DFT results

BaCuInF$_7$ (#15); r2SCAN and HSE06; wavenumber of the most intense infrared band 515 cm⁻¹; I$_{IR}$ of the strongest band 213 km/mol; ΣI_IR 2062 km/mol; largest ω$_{LO}$ among the polar modes 571 cm⁻¹
Cu3Mo2O10 (P21/c); r2SCAN and HSE06; wavenumber of the most intense infrared band 755 cm⁻¹; I$_{IR}$ of the strongest band 4592 km/mol; ΣI_IR 15750 km/mol; largest ω$_{LO}$ among the polar modes 979 cm⁻¹
CrSbS$_4$ (#12); r2SCAN+rVV10 and PBEsol+U; wavenumber of the most intense infrared band 280 cm⁻¹; I$_{IR}$ of the strongest band 437 km/mol; ΣI_IR 1735 km/mol; largest ω$_{LO}$ among the polar modes 381 cm⁻¹
bloedite (Na$_2$Mg(SO$_4$)$_2$·4H$_2$O); r2SCAN; wavenumber of the most intense infrared band 3495 cm⁻¹; I$_{IR}$ of the strongest band 2462 km/mol; ΣI_IR 19027 km/mol; largest ω$_{LO}$ among the polar modes 3542 cm⁻¹